DFT results

With DFT (LDA), we obtain for SrCaTiSnO6 (space group I-4) (biaxially strained by -1.5% in the (100) plane) (remark: doubtful) a mean electron effective mass of 0.67 electron masses.
Calculations on In2GaAlN4 (space group Pm) (uniaxial [001] strain of +1%) with PET-MAD-S 1.6 (machine-learned potential) yield an energy relative to the unstrained cell of 0.910 meV/atom and a uniaxial stress, positive in tension of 2.171 GPa.
Calculations on Ti3PtSi4 (space group Pm) (+0.5% uniaxial strain along [010]) with DFT-PBE yield a longest distance from Si to its first shell of neighbours of 2.828 Å and a mean transverse strain of -0.203 %.
Calculations on chalcopyrite LiInTe2 (space group I-42d) (+4.5% biaxial strain in the (001) plane) with DFT-PBE yield a lowest optical phonon at the zone centre (negative if imaginary) of 45.91 cm⁻¹.